DFT results

Measurements on unstrained SiC (3C, F-43m) find a smallest direct gap of 6.0 eV (298 K).
Task: estimate the DFT (LDA) result for SiC (space group P3m1) (+1.12% shear, axes [0001] and [1-100]).
Answer: theoretical min. direct gap 2.791 eV

Q: What does DFT-PBEsol give for Fe2Pt3Ni3 (space group Pmmm)?
A: The net magnetization is 1.18 μB per atom.

Q: What does DFT (LDA) give for α-BeCl2 (+3.6% (001) biaxial strain)?
A: The reciprocal of the direction-averaged inverse hole effective mass is 2.949 mₑ, the E(ε) − E(0) is 3.370 meV per atom and the average of the two in-plane principal stresses (tension taken as positive) is 0.630 GPa.

Task: estimate the DFT-PBE result for a sheet of HfSe2 (+4% biaxial strain in its plane).
Answer: electron affinity χ 4.76 eV